Sr3Cr2O8(100) [C2], film thickness 8.6 Å
functional: PET-OMat-S (machine-learned potential)
E_surf: 0.4 J m⁻²

La2Ru2Al(100) [Immm], film thickness 8.0 Å
functional: r2SCAN meta-GGA
E_surf: 1.1 J m⁻²

Sr2Ag2NiO2Se2(100) [I4/mmm], film thickness 4.0 Å
functional: r2SCAN meta-GGA
E_surf: 0.9 J m⁻²

Ca4BiTe2I(100) [I4/mmm], film thickness 15.8 Å
functional: r2SCAN+rVV10
E_surf: 0.4 J m⁻²

CrRh2Te4(001) [C2/m], film thickness 11.8 Å
functional: DFT-LDA
remark: doubtful: it includes the strain energy of another functional's geometry
E_surf: 1.2 J m⁻²

ZrTiPdIn [P4mm], (110) surface, 12.8 Å film
functional: HSEsol
remark: doubtful: it includes the strain energy of another functional's geometry
E_surf: 1.5 J m⁻²

YPdAs [P63mc], (11-20) surface, 4.3 Å film
functional: SevenNet-0 (machine-learned potential)
E_surf: 1.1 J m⁻²

BiInO3 [Pna21], (010) surface, 11.3 Å film
functional: PET-OMat-S (machine-learned potential)
E_surf: 0.8 J m⁻²